First-principles data

Si replacing Pt (Si_Pt) in NiAs-type SnPt (1 in 16) was studied in LDA (remark: doubtful: it includes the strain energy of another functional's geometry), where its ΔE_sub equals 1.94 eV. Within r2SCAN, the tetragonal Ru3Nb5(110) surface (P4/mmm, No. 123) (9.0 Å film) is found to have a density of states within about 0.2 eV of the Fermi energy of 0.874 states/eV per atom. Zr replacing Nb (Zr_Nb) (site 1 of 3) in tetragonal Nb7Ti (I4/mmm, No. 139) (1 in 28) was studied in r2SCAN, where its unit-cell edge length a equals 4.681 Å, its lattice constant c equals 13.18 Å, its mean dopant–neighbour distance over the 8 closest atoms equals 2.934 Å and its ΔV/V (per-atom volumes) equals 0.825 %. the rhombohedral InAu4Sc2Mg(11-20) surface (R-3m, No. 166) (11.7 Å film) was studied in SOGGA, where its density of states within about 0.2 eV of the Fermi energy equals 0.544 states/eV per atom. Within HSE06, the orthorhombic NbAlO4(010) surface (P2_12_12, No. 18) (7.4 Å film) is found to have a surface energy per unit area of 1.28 J/m². Within PBEsol, Ni replacing Co (Ni_Co) in tetragonal AuCo2Te4 (I4_1/amd, No. 141) (1 in 8) is found to have a unit-cell edge length a of 7.650 Å, a lattice constant c of 10.80 Å, a mean dopant–neighbour distance over the 6 closest atoms of 2.568 Å and a ΔV/V (per-atom volumes) of 0.486 %. Within rVV10, the tetragonal In4RbI5(110) surface (I4/m, No. 87) (7.7 Å film) is found to have a valence band maximum below the vacuum level of 5.32 eV. A neutral Ti-on-Pd antisite (5-fold site) in Sr2TiPd3As4 (P-4m2) (40-atom cell, from the pure elements) was studied in PBEsol, where its energy of formation equals 0.96 eV. tetragonal AuCsS2 (P4/mbm, No. 127) was studied in PET-MAD-S 1.6 (machine-learned potential), where its cell volume per atom equals 29.5 Å³/atom. rocksalt ScSe was studied in vdW-DF-cx, where its density of states within about 0.4 eV of the Fermi energy equals 0.651 states/eV per atom. A neutral Os antisite on the Fe site (Os_Fe) in double perovskite OsFeCa2O6 (P2_1/c, No. 14) (40-atom cell) was studied in r2SCAN (remark: doubtful), where its total spin magnetic moment of the cell equals 24 μ_B and its largest local magnetic moment (spin contribution) equals 3.976 μ_B. Within HSEsol, the cubic SiN2(001) surface (Pa-3, No. 205) (4.4 Å film) is found to have a valence band maximum below the vacuum level of 6.59 eV. Within r2SCAN, a neutral Mg interstitial in MgCd5Te6 (P2) (24-atom cell) (remark: doubtful) is found to have a total spin magnetic moment of the cell of 0.250 μ_B and a largest local magnetic moment (spin contribution) of 0.043 μ_B. Within HSE06, rhombohedral Ti2Hf5C3N4 (R3m, No. 160) (remark: doubtful: it includes the strain energy of another functional's geometry) is found to have an enthalpy of formation of -1.46 eV/atom. Within PBEsol, Zn replacing Al (Zn_Al) in orthorhombic AlFe2B2 (Cmmm, No. 65) (10% Zn) is found to have a density of states within about 0.4 eV of the Fermi energy of 0.496 states/eV per atom, a spin polarization P close to the Fermi level of -5.31 %, a total spin magnetic moment of the cell of 23.97 μ_B and a largest local magnetic moment (spin contribution) of 1.220 μ_B. Within HSE06, tetragonal Sn7GeO8 (P4mm, No. 99) is found to have a calculated largest gap near EF of 0.456 eV and a calculated energy of the lowest unoccupied state relative to the highest occupied state of 0.456 eV. A neutral Ge vacancy (V_Ge) (next to 5 Ge and 5 Mo) in monoclinic Mo2SiGe3 (Cm, No. 8) (36-atom cell) was studied in r2SCAN, where its mean radial displacement of the defect's first coordination shell (positive outward) equals -0.036 Å and its displacement d_max of the most displaced host atom equals 0.244 Å. Within optB88-vdW, Se replacing O (Se_O) in infinite-layer CuBaO2 (1 in 16) is found to have a density of states within about 0.4 eV of the Fermi energy of 0.312 states/eV per atom. monoclinic Hf2S3Se (P2_1/m, No. 11) was studied in r2SCAN+D3(BJ) (remark: doubtful), where its average electron effective mass equals 0.57 m_0. Within PBEsol, a neutral Mn vacancy (V_Mn) in tetragonal Al8Mn4Y (I4/mmm, No. 139) (26-atom cell, from the pure elements) is found to have an energy of formation of 1.86 eV. Within TPSS, tetragonal WMoO6 (P4mm, No. 99) is found to have a calculated energy gap of 0.28 eV. Within PET-OMat-S+D3(BJ) (machine-learned potential), monoclinic Hg2SeS (P2_1/m, No. 11) is found to have an enthalpy of formation of -0.16 eV/atom. Within HSE06, neutral O at an interstitial site (O_i) in trigonal Sn2Ta (P3_112, No. 151) (27-atom cell) is found to have a density of states within about 0.4 eV of the Fermi energy of 0.314 states/eV per atom. Vanadium replacing Nb (site 3 of 3) in orthorhombic Nb5Ta7 (Cmmm, No. 65) (1 in 10) was studied in r2SCAN, where its density of states within about 0.4 eV of the Fermi energy equals 1.335 states/eV per atom.